r2SCAN+rVV10 gives NaCdCl₃ (space group R3̄, No. 148) (spin polarisation off) a density of 3.32 g/cm³ and a cohesive energy of 2.99 eV/atom.